Calculated properties

one Au atom on free-standing pristine monolayer h-BN, at 4% biaxial tension, adsorption configuration, supercell of 72 atoms excluding the adatom by HSE06+rVV10 on r2SCAN+rVV10 geometries => highest occupied level relative to vacuum on the atom side -5.30 eV, energy of the lowest unoccupied state referenced to the atom-side vacuum level -3.41 eV
gaseous Ta(NtBu), name: (tert-butylimido)tantalum by B2GP-PLYP-D3(BJ)//ωB97X-D3(BJ) (remark: not checked against measurements; a ground state's spin is unsure) => AIE 6.77 eV
the 180° domain wall on (010) in polar orthorhombic (Pca21) Hf0.875Zr0.125O2, with the tetragonal pattern kept and the polar layers in register, one random arrangement of 216 sites by HSE06 on r2SCAN+rVV10 geometries (remark: not checked against measurements) => areal energy density of the domain wall 350 mJ/m², mean barrier for the wall to move one step, held flat (with oxygen staying in its cation tetrahedron) 68 mJ/m²
α-quartz silica, C_Si-K_i, charge 0, C1 symmetry, local vibrational mode: the 3rd highest of 3, in a phonon gap by r²SCAN (remark: its lab check passed, but had no case like this; may lie within the host's longitudinal optical band) => ν_harm 887 cm^-1, harmonic vibrational wavenumber after ¹²C → ¹³C isotopic substitution of the defect's C 883 cm^-1
the gas-phase dissociation TaH2F2⁺ → TaHF2⁺ + H by ωB97M-V//ωB97X-D3(BJ) (remark: not checked against measurements) => E_diss at 0 K 3.12 eV
reaction of SiCl4 with (CH3)3CNH2 to form SiCl3NHC(CH3)3 and HCl in the gas phase by PW6B95-D3(BJ)//ωB97X-D3(BJ) => 298 K reaction enthalpy 8.6 kJ mol⁻¹
wurtzite zinc oxide, Cu_Zn-Vac_O, charge +2, spin 1/2, about Cs symmetry, nucleus: Zn with 4 O at 1.95 to 1.97 Å, 3.33 Å from the atom with the most spin, mean of 2 alike by PBEsol on HSE06 geometries (remark: the isotropic part lacks core polarization) => isotropic hyperfine coupling constant of ⁶⁷Zn -1.81 MHz, ⁶⁷Zn anisotropic hyperfine constant b (A∥ = a + 2b) 0.48 MHz
substitutional gallium (Ga_Hf) near the interface in an amorphous HfO2-on-InGaZn4O7 stack, both layers amorphous, within a-HfO2, 3.8 Å beyond interface 1, first shell of 7 O by r²SCAN (remark: one site in one model; shallow levels aren't counted; includes a wider rearrangement of the stack; its depth differs with its charge) => energetically favored charge state with the Fermi level at the top of the valence band of amorphous InGaZn4O7 1 e, equilibrium charge state at E_F = E_C in a-InGaZn4O7 -1 e
copper (111) surface with adsorbed Al(CH3), supercell area of 0.9 nm² by r2SCAN+rVV10//rev-vdW-DF2 (remark: not checked against measurements; lies above a mixture of thinner and denser layers in rev-vdW-DF2) => average formation energy per adsorbate with respect to solid Al, CH4 gas and H2 gas, 3.3 adsorbates/nm² -0.18 eV, average formation energy per adsorbate with respect to solid Al, CH4 gas and H2 gas, 11.1 adsorbates/nm² 0.34 eV
amorphous Ga-Zn oxide (Ga:Zn = 2:1), Ga atom (bonded to 5 O at 1.85 to 1.99 Å), defect-free, quenched sample 2 by HSE06 on r2SCAN geometries (remark: such values missed their lab check; a learned potential made the glass) => ⁷¹Ga quadrupolar coupling constant C_Q 19.3 MHz
a-HfO2 (6.7 OH/nm²), MoO2Cl2 adsorbed on a full inhibitor layer of butanethiol (bound by BuSH + OH* → C4H9S* + H2O; 3.3 per nm²), less one molecule per cell,, surface cell area 1.19 nm² by transition-state theory on optB88-vdW//r2SCAN+rVV10 (remark: not checked against measurements; one patch of a glass that a learned potential made; with estimated vibrations) => activation energy for molecular desorption from the Arrhenius equation at 400 °C 1.19 eV, log10 of the molecular desorption rate constant in s⁻¹ at 250 °C 6.7, log10 of the molecular desorption rate constant in s⁻¹ at 400 °C 9.3, log10 of the molecular desorption rate constant in s⁻¹ at 550 °C 10.9
polar dissociation of an isolated SiF2I molecule to SiF2⁺ and I⁻ by electron impact by B2GP-PLYP-D3(BJ)//ωB97X-D3(BJ) (remark: not checked against measurements) => 0 K thermochemical limit for the reaction 8.92 eV
amorphous 2:1:1 indium-gallium-zinc oxide, O atom (of a hydroxyl; neighbours In at 2.16 Å (which has 5 O), In at 2.22 Å (6 O); H at 0.980 Å; 0.98 Å from the defect) at interstitial H (charge +1; as a hydroxyl; nearest metals Zn at 2.5 Å, In at 2.6 Å, In at 2.7 Å, In at 2.9 Å and In at 3.2 Å) by LAK with a full core hole on r2SCAN geometries (remark: such values missed their lab check; a learned potential made the glass) => O K-edge NEXAFS onset shift referenced to the same atom without the defect 2.04 eV, shift of the intensity-weighted mean energy of the O K-edge absorption vs. the same atom with the defect absent 0.94 eV
one adsorbed S atom on an Ru(0001) substrate by r2SCAN+rVV10 (remark: not checked against measurements) => adatom adsorption energy, E_ads = E(slab+atom) − E(slab) − E(atom) -6.033 eV
B4C (space group Cm), Cl on C's site, on the 2a site with 4 B neighbours at a mean 1.56 Å by r²SCAN => Cl site-projected magnetic moment inside the PAW augmentation sphere, defect charge 0 0.00 μ_B, Cl site-projected magnetic moment inside the PAW augmentation sphere, defect charge -2 0.00 μ_B
conversion of Cl2 and GeH2(SiH3)2 to SiH3Cl and GeH2Cl(SiH3) in an aqueous medium, un-ionized molecules at 1 M in pure water, without explicit solvation by DLPNO-CCSD(T)/CBS//B3LYP-D4 plus ωB97M-V/SMD solvation (remark: checked against only a few measurements) => reaction free energy at 25 °C -324.9 kJ mol⁻¹
free-standing (210) slab of antipolar orthorhombic (Pbca) ZrO2 with 5 cation layers, clean slab, indexed to a 10.1 × 5.3 × 5.1 Å bulk cell by r2SCAN+rVV10 (remark: not checked against measurements) => surface stress σ_s parallel to the 5.08 Å side of the cell (+ tensile, − compressive) -1.69 N/m, in-plane surface stress normal to the 5.08 Å lattice vector (positive = tensile) 3.53 N/m, unsigned shear surface stress along the cell's 5.08 Å side 0.00 N/m
Si0.5Ge0.5(100)-(2×1) with the dangling bond of each dimer atom saturated by one Cl, reaction SiH2Cl2 → SiH2Cl* + Cl* (opening one of the surface's Si-Ge bonds), surface cell area 1.22 nm² by ωB97M-V//r2SCAN+rVV10 (remark: r2SCAN+rVV10 missed its lab check on barriers; a lower path may exist; one random arrangement of the alloy) => E_a from the adsorbed state 2.37 eV, transition-state energy relative to the separated reactants 2.09 eV
pair of neutral Ne atoms in vacuum, different orbitals for different spins, lowest state found by scalar-relativistic r2SCAN (remark: spin-contaminated, so the true ground state's may differ) => net unpaired electron count at an internuclear distance of 0.125 Å 0.00
distorted, bare (100) slab of cubic TaN, surface Ta atom (bonded to 5 N, and to F of the adsorbate; 0.5 Å below the adsorbate-free surface's top heavy atom; one of 4 alike) beside reacted SF6 (split into F2S (on Ta) and 4 × F (on Ta)), surface coverage 0.65 nm⁻² by r2SCAN ΔSCF on r2SCAN+rVV10 geometries (remark: its lab check passed, but had no case like this; the thin slab distorts; the surface is metastable, as it has a lower form; the slab is probably too thin, so it may be 0.4 eV off; its calibration, in a metal, may not carry over; other products may be lower) => Ta 4f7/2 core-level binding energy relative to E_F (calibrated against one experimental peak) 24.34 eV
free-standing rutile (P42/mnm) GeO2(110) slab with 4 cation layers, (2×1) cell, 1 H2O(ads)/36 Å² on each side by LDA on r2SCAN+rVV10 geometries (remark: the same calculation in r2SCAN+rVV10 missed its lab check) => surface formation energy (mean of both faces, relative to the crystal and free H2O at 0 K) 0.49 J m-2, adsorption energy per H2O relative to the bare film (negative if favorable) -1.761 eV
cleavage of the In–As bond by H2SO4 in water for the In(OH)2(H2O)-AsH2 cluster model of InAs, 1 M pre-complexed etchant, +3 explicit H2O, new metal-ligand bond forms first by r2SCAN-D4/SMD//B3LYP-D4 (remark: this method missed its lab check; includes the metal's uptake of water; the metal may hold too few waters) => G(product complex) − G(separated reactants) at 25 °C -32.2 kJ mol⁻¹
the reaction SiFI* → SiF* + I* on Ru/Si-terminated CsCl-type RuSi(110) by harmonic transition-state theory on rev-vdW-DF2 (remark: this method missed its lab check on barriers) => 200 °C forward rate constant, log10(k/s⁻¹) 11.6, 300 °C forward rate constant, log10(k/s⁻¹) 11.7, 400 °C forward rate constant, log10(k/s⁻¹) 11.8, log10 of the reverse reaction rate per site in s⁻¹ at unit coverages and 300 °C 8.1
Ga in place of one Si atom 1.9 Å below the Si-terminated NbSi2(10-12) surface by r2SCAN+rVV10 on rescaled rev-vdW-DF2 geometries (remark: the same calculation in rev-vdW-DF2 missed its lab check on pure metals) => E_form(Ga_Si) with respect to GaH3(g) − 3/2 H2(g) and solid Si -0.83 eV, segregation energy E_seg with respect to the same type of site at a depth of 4.1 Å (negative if this site is favoured) 0.22 eV
W/o-Hf0.5Zr0.5O2/W stack in short circuit ((001)-oriented Pca2_1 film, (110)-oriented metal), 8 cation planes thick, ordered alloy, bcc W strained to fit the film, single domain, polarization counted from cubic fluorite, with Si in place of all the outermost cations at its top interface, polarized toward the top interface by RPBE on r2SCAN+rVV10 geometries (remark: not checked against measurements) => out-of-plane electric field in the film (negative when opposite to the polarization) -1.5 MV/cm
isolated neutral He–Ar atom pair, lowest-lying state found, classical elastic scattering, repulsive part of the interaction, vs. relative kinetic energy by scalar-relativistic r2SCAN (remark: this method missed its lab check on noble gases' repulsion below 80 eV) => σ_m at 100 eV 1.28 Å², σ_m at 300 eV 0.565 Å², σ_m at 1000 eV 0.190 Å², σ_m at 3000 eV 0.0552 Å²
zinc blende Al0.75Sc0.25N with Lu on 12.5% of the cation sites, stress-free, one quasi-random Al30Sc12Lu6N48 cell by r2SCAN+rVV10 => effective number of nearest neighbors of N 3.8, average length of bonds to N 1.965 Å
insertion reaction SiH3N(CH3)2 + SiF2 → CH3N(CH3)SiH2SiHF2 in the gas phase by transition-state theory with Eckart tunneling on r2SCAN-D4//ωB97X-D3(BJ) (remark: the same calculation in ωB97M-V missed its lab check on rates; may be far slower at low pressure) => common logarithm of the high-pressure limiting rate coefficient in cm³ molecule⁻¹ s⁻¹ at 100 °C -20.3, common logarithm of the high-pressure limiting rate coefficient in cm³ molecule⁻¹ s⁻¹ at 200 °C -19.2, common logarithm of the high-pressure limiting rate coefficient in cm³ molecule⁻¹ s⁻¹ at 300 °C -18.4, common logarithm of the high-pressure limiting rate coefficient in cm³ molecule⁻¹ s⁻¹ at 400 °C -17.9
Sc-doped monoclinic HfO2 (P21/c) with Sc on 12.5% of cation sites and charge-compensating vacancies on 3.12% of O sites, +2% biaxial strain relative to the polar phase's (001) plane, lowest-energy orientation for this phase, one Hf28Sc4O62 SQS cell by LDA (remark: not checked against measurements) => average low-frequency dielectric constant at constant strain 16.9, ε_r,⊥ (static, clamped), long axis and twofold axis in the film's plane 18.6, one third of the trace of the optical dielectric tensor 4.89, smallest principal static relative permittivity, strain-clamped 14.6, intermediate principal static dielectric constant at constant strain 17.4, largest principal static ε_r at constant strain 18.7
aqueous Si–N cleavage of the Si(OH)3-NHSiH3 cluster model of SiN_x with water as the reactant and HF as the promoter, 3 additional explicit water molecules, 1 M etchant, associative mechanism by ωB97M-V/C-PCM//B3LYP-D4 (remark: this method missed its lab check) => complexation free energy at 25 °C (reactant complex minus separated reactants) 31.2 kJ mol⁻¹, G_rel of the 1st TS (forming Si–O bond, 25 °C, zero at separated reactants) 49.5 kJ mol⁻¹, ΔG of the adduct intermediate with respect to the separate reactants at 25 °C 31.3 kJ mol⁻¹, G(product complex) − G(separated reactants) at 25 °C -19.5 kJ mol⁻¹
Al2O3 on InGa3Zn2O8 (both amorphous), O atom (bonded to 1 H at 0.99 Å, 1 Ga at 1.96 Å and 1 Zn at 2.21 Å; bonded to the added H; 4.0 Å into the amorphous InGa3Zn2O8 from the interface) at W on Ga's site with added H (charge +3; spin moment 1 μB; 2.7 Å into the amorphous InGa3Zn2O8 from the interface) in a stack by PBEsol ΔSCF on HSE06 geometries (remark: atoms' shifts narrowly missed their lab check; one small model of the interface; includes a wider rearrangement of the stack; a lower structure may be missing) => O 1s ΔBE, initial-state part (with defect minus without, same atom) 1.44 eV, O 1s chemical shift due to final-state effects, relative to the same atom in the defect-free system 0.51 eV
α-Al2O3 (space group R-3c), C on Al's site, charge +1, C relaxed off the site, no free-carrier scattering, 1e20 defects/cm³, averaged over directions by PBEsol (partly with r2SCAN force constants) + T-matrix and Boltzmann transport (remark: the same calculation in r2SCAN missed its lab check on dopants that give free carriers; the defect's scattering is probably a little low) => lattice thermal conductivity at room temperature with defect scattering from force-constant changes only 27.5 W/m·K